{"compound": "freestanding HfO2 membrane with (001) faces and 6 cation layers, derived from the monoclinic P21/c polymorph", "system": "with 1 × (3 O replaced by 2 N) on each face per 26 Å² cell", "method": "r2SCAN+rVV10", "remark": "not checked against measurements", "effective coordination number in cation layer 1 (counted from the surface, mean of both faces)": 4.9, "effective coordination number in cation layer 2 (counted from the surface, mean of both faces)": 6.0, "effective coordination number in cation layer 3 (counted from the surface, mean of both faces)": 6.8}
{"compound": "T-phase (P42/nmc) Hf0.5Zr0.5O2 (101) film with 5 layers of metal ions and vacuum on both sides", "system": "indexed on a 3.6 × 3.6 × 5.2 Å cell, Hf and Zr in alternate planes, 2×1 cell, bare", "method": "r2SCAN+rVV10", "remark": "not checked against measurements", "effective coordination number in cation layer 1 (counted from the surface, mean of both faces)": 6.1, "effective coordination number in cation layer 2 (counted from the surface, mean of both faces)": 7.0, "effective coordination number in cation layer 3 (counted from the surface, mean of both faces)": 6.9}